First-principles data

non-crystalline Ga-Zn oxide of metal composition Ga:Zn = 1:1, O atom (neighbours Ga at 1.84 Å (which has 4 O), Ga at 1.93 Å (5 O), Zn at 2.12 Å (3 O), Zn at 2.23 Å (4 O); 2.57 Å from the defect) at interstitial H (charge -1; as H on metal; nearest metals Zn at 1.7 Å, Zn at 1.7 Å, Zn at 2.8 Å, Zn at 3.1 Å and Ga at 3.2 Å)
functional: LAK ΔSCF on r2SCAN geometries
remark: not checked against measurements; a learned potential made the glass; usually not the lowest form at this charge; without the cell's charged background, about 0.2 eV higher per unit of positive charge
core-level O 1s binding-energy shift (relative to its element's mean in the defect-free film): -0.46 eV

β-Si<sub>3</sub>N<sub>4</sub> (P6<sub>3</sub>/m), vanadium substituting for Si, q = +1, defect density 1×10²⁰ cm⁻³, without phonon-carrier scattering, orientational average
functional: PBEsol (partly with r2SCAN force constants) + T-matrix and Boltzmann transport
remark: the same calculation in r2SCAN missed its lab check on dopants that give free carriers; the defect's scattering is probably a little low; this method makes the pure crystal's conductivity far too high
added thermal resistivity at 300 K: 3.9 m K/kW

gas-phase dissociation Zr(MeCp)Me → Zr(MeCp) + CH3
functional: CCSD(T)//ωB97X-D3(BJ)
remark: not checked against measurements; a ground state's spin is unsure
bond dissociation energy at 0 K: 3.17 eV

HfZrO4 (Pc), La on Hf's site next to Y on Hf's site, polar orthorhombic phase, Hf and Zr in alternate (001) planes, charge -1, spin 1/2, about C1 symmetry, nucleus: Hf with 7 O at 2.05 to 2.19 Å, 3.12 Å from the atom with the most spin
functional: DD-PBE0 on HSE06 geometries
remark: this charge is never the stable one
net spin on the atom (in its Voronoi cell): -0.006 electrons

reaction MoCp2Cl2* → Mo(cyclo[CCHCHCHCH])CpCl2* + H* on Mo(110) precovered with 1.7 (Cp) per nm², supercell area of 1.75 nm²
functional: harmonic transition-state theory on r2SCAN+rVV10//rev-vdW-DF2
remark: the same calculation in rev-vdW-DF2 missed its lab check on clean surfaces' barriers; the barrier may be too low, as DFT didn't follow the whole path; any barrier to entering the layer is left out; may be too fast, as any rise to the separated fragments isn't counted
log10 of the reaction probability per collision from the gas (300 °C, if the layer doesn't block it): 0.0

hexagonal Ru (P6<sub>3</sub>/mmc), F-N complex (off-center substitutional F at the Ru site, interstitial N), periodic simulation cell of 96 sites
functional: r2SCAN
F-N distance (in the most stable configuration found): 2.42 Å

vacancy on a W site near the interface of amorphous HfO<sub>2</sub> on monolayer WS<sub>2</sub>, interface 2, 3.1 Å into the single-layer WS<sub>2</sub>, bonded to 6 S
functional: HSE06+D3(BJ)
remark: one site in one model; one charge is only metastable; includes a wider rearrangement of the stack; not converged with the cell's size; a broken-symmetry spin state; this method missed its lab check
vertical level above valence band of monolayer WS2 (charge +4 to +3): -0.03 eV
relaxation energy after the vertical transition (charge +4 to +3): 0.30 eV
mass-weighted displacement ΔQ between the charge states (+4/+3): 2.8 amu^½ Å

a-In–Ga–Zn–O with cation ratio In:Ga:Zn = 10:1:1, In atom (bonded to 6 O; to 5 O without the defect; 2.69 Å from the defect) at interstitial H (charge -1; as a hydroxyl; nearest metals In at 2.5 Å, In at 2.6 Å, In at 2.7 Å, In at 2.7 Å and In at 3.0 Å)
functional: LAK on r2SCAN geometries
remark: such values missed their lab check, which had only other elements; a learned potential made the glass; it may ionize in a larger cell; metals trap two of the electrons, and in HSE06 such forms are almost never as stable as charge +1; includes a lasting rearrangement of the glass
quadrupole coupling C_Q of ¹¹⁵In: 230 MHz

ZnO, V<sub>O</sub>-Na<sub>Zn</sub> complex, spin state with total moment 1 μB for defect charge 0 and 0 μB for defect charge -1
functional: r2SCAN
remark: one charge is never the lowest (negative U); from an extrapolated curve; such barriers missed their lab check, and real ones can be far lower
classical capture barrier from the configuration-coordinate curves (hole capture at charge -1): 0.01 eV

dissociation of adsorbed CH<sub>3</sub>CH<sub>2</sub>CH<sub>2</sub> into CH<sub>3</sub>CHCH<sub>2</sub>* and H* on Al-terminated ZrAl<sub>3</sub>(110) (D0₂₃ structure)
functional: RPBE//rev-vdW-DF2
activation barrier from the adsorbed reactant: 1.18 eV

cubic Ag (Fm-3m), one carbon atom captured by a single vacancy, C coordinated by 6 Ag
functional: r2SCAN
Bader charge of C: -0.69 e
Bader volume of C: 9.3 Å³

reactant complex of the gas-phase reaction Ru(C2H5)Cp(CO)2 + Si(CH3)(OSiH3)3 → Ru(C2H5)(CH3)(CO)2 + Si(OSiH3)3(cyclo[CHCHCHCHCH]), singlet; second reactant: a molecular model of a methyl; surface modeled: a low-k organosilicate
functional: ωB97M-V//ωB97X-D3(BJ)
remark: not checked against measurements
enthalpy at 298 K relative to the separated reactants: -24.8 kJ/mol

TiN(111)/Hf<sub>0.5</sub>Zr<sub>0.5</sub>O<sub>2</sub> (orthorhombic)/TiN(111) + 5.6 O/nm², O atom (bonded to 1 Ti at 1.91 Å and 2 Zr at 2.01 to 2.13 Å; 2.5 Å from the defect's centre; 1.9 Å into the orthorhombic Hf0.5Zr0.5O2 from the electrode's outer plane that the polarization points away from) at interstitial O (1.5 Å into the orthorhombic Hf0.5Zr0.5O2 from the electrode's outer plane that the polarization points away from) in a stack
functional: LAK ΔSCF on r2SCAN geometries
remark: atoms' shifts narrowly missed their lab check; one small model of the interface; the oxide has a head-to-head domain wall; includes a wider rearrangement of the stack; atoms move off their sites; the oxide's binding energies are probably too high
core-level O 1s binding energy (from the Fermi level, calibrated to one measured line): 530.13 eV

gaseous InH(NMe2), name: (dimethylamido)hydridoindium
functional: binary-encounter-Bethe (BEB) theory on G0W0 levels//ωB97X-D3(BJ)
remark: this method missed its lab check
peak total electron-impact ionization cross section: 14.0 Å²

W occupying Ti sites at the (131) twin plane in C54 TiSi<sub>2</sub>, solute loading 2.74 atoms nm⁻², a the shortest axis, c the longest
functional: PBEsol + Landauer transport
remark: the same calculation in r2SCAN missed its lab check on pure metals' clean boundaries; the solute hardly binds there; the solute's site lies off the boundary plane; may not be converged
specific resistance added to the clean boundary's: 0.6 fΩ m²
specific resistance: 2.52 fΩ m²
mean electron reflection probability: 61.1 %
Landauer conductance per area: 0.2423 ×10¹⁵ S/m²

ZnTe (F-43m), Ge on Te's site, charge -2, no free-carrier scattering, 1e20 defects/cm³
functional: PBEsol (partly with r2SCAN force constants) + T-matrix and Boltzmann transport
remark: the same calculation in r2SCAN missed its lab check on dopants that give free carriers; the defect's scattering is probably a little low; the change in the bonds probably reaches beyond the atoms calculated
reduction of the lattice thermal conductivity at 300 K: 22 %
added thermal resistivity at 300 K: 13 m K/kW